Calculated properties

## intermetallic Zr2MnIn (No. 123)
vdW-DF2 results
transverse speed of sound in a polycrystal: 2.225 km/s
elastic Debye temperature: 270.7 K